Computed values

[RPBE] W on Si sites at the (211) twin boundary in C11b WSi2, one antisite atom per 0.85 nm² (remark: not checked against measurements): Rice-Wang change in reversible work of separation per antisite atom (negative if embrittling), antisite atom at its energetically preferred site on either cleaved surface = 0.31 eV